Simulation summary

crystal; system; method; remark; activation energy Ea measured from the adsorbed state [eV]; transition-state energy relative to the separated reactants [eV]; Ea,rev (from adsorbed products) [eV]; effective barrier with desorption included (largest climb from any state to a later one along the reaction path) [eV]
amorphous SiO2 with 4.1 OH per nm²; reaction O-H* + SiH2(NHtBu)2 → O-SiH(NHtBu)2* + H2 (first ligand exchange), 1.45 nm² cell; HSE06-D3(BJ)//r²SCAN+rVV10; "r2SCAN+rVV10 missed its lab check on barriers; one patch of a glass that a learned potential made"; 1.77; 0.41; 2.45; 1.77